At the r2SCAN level, potassium chromium telluride (KCr3Te3) in P63/m shows an electrons per atom (filled shells, K 3p) of 6.0, a band centre from the valence band top (filled shells, K 3p) of -14.48 eV, an electrons per atom (filled shells, Cr 3d) of 5.0, a band centre from the valence band top (filled shells, Cr 3d) of -1.60 eV, an electrons per atom (filled shells, Te 5s) of 1.8 and a band centre from the valence band top (filled shells, Te 5s) of -11.14 eV.

According to r2SCAN, CaMgAu2Zn2 intermetallic in P-3m1 has an absorption of a small sphere in water (400 to 700 nm) of 24 μm²/μm³ and an absorption of a small sphere in water (700 to 1350 nm) of 4.5 μm²/μm³.

At the r2SCAN level, copper niobium vanadium sulfide (Cu15Nb2V3S20) in P-42m shows a bulk modulus of 45 GPa.

At the r2SCAN level, LaCuAl2 intermetallic in Cmcm shows a shear modulus of 44.5 GPa, a Young's modulus of 113 GPa, a Poisson ratio of 0.26, a density of 5.06 g/cm³, a hydrostatic bulk modulus of 79.3 GPa and a universal anisotropy index of 0.66.

According to r²SCAN+rVV10, bismuth antimonide (Bi7Sb3) in R3m has a nearest neighbours (Bi–Sb) of 3.00 Å and a nearest neighbours (Bi–Bi) of 3.06 Å.

At the r2SCAN level, GdOS in Cmce shows a mean electron effective mass of 0.65 m_e.

According to r2SCAN, lanthanum copper nitride (La2CuN2) in I4/mmm has an elastic constant (C11) of 185 GPa, an elastic constant (C12) of 79.6 GPa, an elastic constant (C13) of 58.0 GPa, an elastic constant (C33) of 239 GPa, an elastic constant (C44) of 48.4 GPa and an elastic constant (C66) of 75.0 GPa.

According to r2SCAN, MgAgAu2Zn intermetallic in P21/m has a permittivity at 633 nm (ε1) of -17 and a permittivity at 633 nm (ε2) of 13.

At the r2SCAN level, Ca2IrCuGa intermetallic in Imm2 shows a resistivity times mean free path along worst axis of 28.7 ×10⁻¹⁶ Ω m².

At the r2SCAN level, NbNi2Pd3 intermetallic in Cmmm shows an absorption of a small sphere in water (400 to 700 nm) of 9.3 μm²/μm³ and an absorption of a small sphere in water (700 to 1350 nm) of 3.2 μm²/μm³.

According to r2SCAN, Fe2Pd3Pt4 intermetallic in C2/m has a field gradient Vzz (Fe) of -2.33 ×10²¹ V/m² and a field gradient's asymmetry (Fe) of 0.09.

At the r2SCAN level, SrBe2F6 in C2/c shows a field gradient Vzz (Sr) of 4.33 ×10²¹ V/m², a field gradient's asymmetry (Sr) of 0.44, a quadrupole coupling size (Sr) of 31.9 MHz, a highest NQR line (Sr) of 5.23 MHz, a field gradient Vzz (Be) of -0.31 ×10²¹ V/m² and a field gradient's asymmetry (Be) of 0.56.

According to r²SCAN+rVV10, cesium calcium tin bromide (Cs3CaSn2Br9) in P-3m1 has an electron density of states mass of 0.45 m_e, an effective density of conduction states at 300 K of 7.5e+18 per cm³, a distance to the next conduction band of 0.17 eV, a hole mass of 0.56 m_e, a hole density of states mass of 0.53 m_e and an effective density of valence states at 300 K of 9.6e+18 per cm³.

According to r2SCAN, americium magnesium phosphide (AmMg3P3) in P63/mmc has a reflectance (450 nm) of 26 %, a reflectance (550 nm) of 20 %, a reflectance (633 nm) of 21 % and a reflectance (650 nm) of 21 %.

According to r²SCAN+rVV10, Sr3Te2S in I4/mmm has a distance to the next valence band of 0.00 eV.

At the r2SCAN level, CuZn15 intermetallic in P-6m2 shows a volume of 13.8 Å³/atom.